Simulation summary

NaLa₂Al₃Hf₂O₁₂ (No. 142), (110) facet by r2SCAN -> surface energy 1.40 J/m^2
Nb20Ir3Ga7 (Pm) by r2SCAN -> magnetic moment per atom 0.00 μB per atom
RbMo2O4F5 (Pnma) by HSE06+D3 -> calculated band gap 4.64 eV
K₂CuCl₃ (No. 62) by HSE06 -> calculated band gap 4.07 eV